Calculated properties

Compound; Symmetry; System; Method; Remark; Result
the gas-phase abstraction Ru(C6H6)(chd) + Cl → Ru(cyclo[CH2CHCHCHCHCH])(C6H6) + HCl; -; chd: 1,3-cyclohexadiene; ωB97M-V//ωB97X-D3(BJ); -; "Eckart tunneling factor at the highest transition state (100 °C) 1; Eckart tunneling factor at the highest transition state (200 °C) 1; Eckart tunneling factor at the highest transition state (300 °C) 1; Eckart tunneling factor at the highest transition state (400 °C) 1"
NiAl; Pm3̄m; vacancy-mediated titanium diffusion, on Al's site, paired with a vacancy of Al; optB86b-vdW on r2SCAN geometries; "not checked against measurements; an upper bound; activation energies built on it missed their lab check"; "migration barrier (in all three dimensions) 1.83 eV; top of the highest hop in which the guest moves (above the lowest guest-vacancy pair) 1.76 eV"
gaseous Zr(MeCp)2Me; -; name: methylbis(methylcyclopentadienyl)zirconium; binary-encounter-Bethe (BEB) theory on Hartree-Fock orbitals with an ωB97M-V threshold; "not checked against measurements; Hartree-Fock's electronic state may differ from DFT's"; "electron-impact ionization rate coefficient (Maxwellian electrons, kT = 2 eV) 2.6e-15 m³/s; electron-impact ionization rate coefficient (Maxwellian electrons, kT = 3 eV) 1.3e-14 m³/s; electron-impact ionization rate coefficient (Maxwellian electrons, kT = 5 eV) 6.1e-14 m³/s; electron-impact ionization rate coefficient (Maxwellian electrons, kT = 10 eV) 2.7e-13 m³/s"
a 4-atom Co cluster on Cu(100); -; lowest form found, unreacted with the surface; RPBE; the same calculation in r2SCAN+rVV10 missed its lab check; "binding energy per atom against isolated adatoms (positive if bound) 0.68 eV; energy to detach one atom as an isolated adatom 1.29 eV; energy per atom relative to the bulk metal 1.06 eV; binding energy per atom against free atoms (positive if bound) 3.30 eV; energy to split into adsorbed clusters of 2 and 2 atoms 1.39 eV"
unmodified HfO₂(001) in the monoclinic phase; -; ordered monolayer of the thiol C10H5F17S (R-SH → RS* + H*, R = 1H,1H,2H,2H-perfluorodecyl, H* on a surface anion), 1.9 molecules per nm², 1 per cell; rev-vdW-DF2; -; "number of gauche bonds in the tails 0 per cell; mean number of bonds to the surface 2 per molecule; mean bond length from the molecule's S to the surface's Hf 2.72 Å"
a-Si₃N₄ with 4.3 NH₂/nm² and 4.3 NH/nm²; -; "reaction [C5H7O2]* + Hf(OtBu)4 → OtBu* + [C5H7O2]Hf(OtBu)3 (Hf(OtBu)4 = tetrakis(tert-butoxo)hafnium) at a full inhibitor layer of acetylacetone (enol) (bound by Hacac + NH2* → C5H7O2* + NH3; 3.4 per nm²), 1.16 nm² cell, gas at 10 Pa"; transition-state theory on HSE06-D3(BJ)//r2SCAN+rVV10; "not checked against measurements; from a constrained structure, not a true saddle; its edge-sharing tetrahedra may be unusually reactive; one patch of a glass that a learned potential made; the slab has a lower form; with estimated vibrations"; log10 of the reaction probability per collision (250 °C) -74.3
low quartz (SiO₂); -; barium at the silicon position (BaSi); DD-RSH-CAM; the host's gap may be too wide; "transition level above valence band (+1/-1) 4.78 eV; transition level below conduction band (+1/-1) 6.14 eV"
*CHC(CH)NCH → *CHCCH + *HCN on the Si-terminated (111) facet of CoSi₂; -; -; r2SCAN+rVV10//rev-vdW-DF2; not checked against measurements; reaction energy (each species adsorbed separately) -0.02 eV
wurtzite InN; P63mc; interstitial H, charge +1, no free-carrier scattering, averaged over directions; r2SCAN + T-matrix and Boltzmann transport; "this method missed its lab check on dopants that give free carriers; the defect's scattering is probably a little low; rough, as an atom is too loosely held to be harmonic"; "lattice thermal conductivity at 300 K (1e17 defects/cm³) 118 W/(m K); lattice thermal conductivity at 300 K (1e18 defects/cm³) 116 W/(m K); lattice thermal conductivity at 300 K (1e19 defects/cm³) 105 W/(m K); lattice thermal conductivity at 300 K (1e20 defects/cm³) 63.8 W/(m K); lattice thermal conductivity at 300 K (1e21 defects/cm³) 24.5 W/(m K)"
SiHMe3 adsorbed on bare Ti(0001); -; coverage 0.84 per nm², reacted: split into SiC3H9 (on Ti) and H (on Ti), 1 Si-H bond opened; rev-vdW-DF2; "the same calculation in r2SCAN+rVV10 missed its lab check; the program warned about an electronic state; other products may be lower"; reactive adsorption energy from the gas (negative if exothermic) -2.31 eV
amorphous-phase InGaZnO₄; -; "O atom (bonded to 2 In and 2 Zn; 3.44 Å from the defect) at interstitial H (charge +1; as a hydroxyl; nearest metals Zn at 2.4 Å, In at 2.7 Å, In at 2.9 Å, Zn at 2.9 Å and In at 2.9 Å)"; HSE06 on r2SCAN geometries; "such values missed their lab check; a learned potential made the glass; includes a lasting rearrangement of the glass"; quadrupole coupling C_Q of ¹⁷O -2.60 MHz
abstraction reaction TiBr₄ + H → TiBr₃ + HBr in the gas phase; -; -; transition-state theory with Eckart tunneling on ωB97M-V//ωB97X-D3(BJ); not checked against measurements; "log10 of the reaction probability per collision (100 °C, high-pressure limit) -4.1; log10 of the reaction probability per collision (200 °C, high-pressure limit) -3.5; log10 of the reaction probability per collision (300 °C, high-pressure limit) -3.1; log10 of the reaction probability per collision (400 °C, high-pressure limit) -2.7"
gaseous PtI3; -; name: platinum triiodide; r2SCAN-D4//ωB97X-D3(BJ); "not checked against measurements; includes a large, rough spin-orbit shift; probably a little low, as the bonds to iodine come out too short"; anion vertical detachment energy 3.51 eV
the gas-phase reaction SbMe3 + H2O → SbMe2(OH) + CH4; -; -; transition-state theory on PBE0-D3(BJ); "not checked against measurements; the barrier from the reactants' complex may be much higher"; "log10 of the rate per molecule in s⁻¹ under 100 Pa of the co-reactant (200 °C) -15.9; log10 of the rate per molecule in s⁻¹ under 100 Pa of the co-reactant (300 °C) -12.6; log10 of the rate per molecule in s⁻¹ under 100 Pa of the co-reactant (400 °C) -10.2"
Σ3 (110) twist grain boundary in diamond-cubic Si; -; -; r²SCAN; not checked against measurements; "grain boundary energy 0.727 J/m²; excess volume per area 0.11 Å"
one N2 molecule on free-standing monolayer h-BN with a ten-atom hole (two fused rings) whose 8 rim atoms each carry one H; -; the relaxed defect's two sides differ, and one is called the upper, in its physisorption well on the way out below; r2SCAN+rVV10; -; "height of its centre of mass above the sheet's mid-plane -2.21 Å; lateral distance of its centre of mass from the defect's centre 0.35 Å; acute angle between the molecule's axis and the sheet's normal 41 degrees; Bader charge of the molecule -0.01 e; shortest distance from the molecule's N to the sheet's H 2.69 Å; N-N bond length in the molecule 1.098 Å"
Ca₆Cu₂Sn₇; C2/m; r2SCAN structure, axes b < c < a; r2SCAN + Boltzmann transport with a constant relaxation time; "this method missed its lab check on Hall coefficients for a constant mean free path; so anisotropic that a polycrystal's value can lie far from the mean"; ordinary weak-field Hall coefficient at 295 K (negative if electron-like) (averaged over directions) 6.43 ×10⁻¹⁰ m³/C
isolated slab with 10 metal-atom layers built from bulk ferroelectric Pca21 Hf₀.₅Zr₀.₅O₂ in the (110) orientation; -; polar axis c, Hf and Zr in alternate planes, bare; PBEsol on r2SCAN+rVV10 geometries; not checked against measurements; "surface energy (mean of both faces) 1.59 J/m2; energy relative to the bulk monoclinic (P21/c) phase 422.0 meV per cation; energy of the crystal that it was cut from relative to the bulk monoclinic (P21/c) phase 55.8 meV per cation; magnitude of the difference between its faces' vacuum levels 0.01 eV"
V₂P; Pnma; r2SCAN structure, axes b < a < c; PBEsol; -; "product ρλ of resistivity and mean free path (constant mean free path, along a) 9.77 ×10⁻¹⁶ Ω m²; product ρλ of resistivity and mean free path (constant mean free path, along b) 13.2 ×10⁻¹⁶ Ω m²; product ρλ of resistivity and mean free path (constant mean free path, along c) 13.2 ×10⁻¹⁶ Ω m²; product ρλ of resistivity and mean free path (constant mean free path, from the conductivity's mean over directions) 11.8 ×10⁻¹⁶ Ω m²"
the gas-phase dissociative ionization e⁻ + YH(OEt)2 → YH(OEt) + OEt⁺ (rearranged) + 2 e⁻; -; -; r2SCAN-D4//ωB97X-D3(BJ); not checked against measurements; thermochemical threshold energy at 0 K 11.09 eV
alpha-Al2O3; R-3c; interstitial Ru, net spin 0 μB at charge +2 and 1 μB at charge +1; r²SCAN; such values missed their lab check; "relaxation energy (charge +2, from the geometry of charge +1) 1.68 eV; Huang Rhys factor (charge +2, from the geometry of charge +1) 23; effective phonon energy (charge +2, along the +2/+1 configuration coordinate) 68 meV; relaxation energy (charge +1, from the geometry of charge +2) 1.68 eV; Huang Rhys factor (charge +1, from the geometry of charge +2) 24; effective phonon energy (charge +1, along the +2/+1 configuration coordinate) 64 meV"
gas-phase dissociative electron attachment e⁻ + AlEt3 → AlEt2 + C2H5⁻; -; -; r2SCAN-D4//ωB97X-D3(BJ); not checked against measurements; thermochemical threshold energy at 0 K 3.40 eV
wurtzite AlN; -; tin at the aluminum position (SnAl), net spin 0 μB at charge +1 and 1 μB at charge 0; DD-r2SCAN; "one charge is never the lowest (negative U); such values missed their lab check"; "relaxation energy (charge +1, from the geometry of charge 0) 1.28 eV; Huang Rhys factor (charge +1, from the geometry of charge 0) 30; effective phonon energy (charge +1, along the +1/0 configuration coordinate) 39 meV; relaxation energy (charge 0, from the geometry of charge +1) 0.99 eV; Huang Rhys factor (charge 0, from the geometry of charge +1) 23; effective phonon energy (charge 0, along the +1/0 configuration coordinate) 38 meV"
P42/nmc-phase ZrO₂ (tetragonal); -; clamped to the polar phase's (111) plane at 0% biaxial strain, in its own lowest orientation; LDA; the same calculation in r2SCAN+rVV10 missed its lab check; "mean static permittivity (at fixed strain) 41.0; static permittivity normal to the film (at fixed strain, with its fourfold axis at about 55° to the film's normal) 40.9; lowest principal static permittivity (at fixed strain) 19.9; middle principal static permittivity (at fixed strain) 49.7; highest principal static permittivity (at fixed strain) 53.5"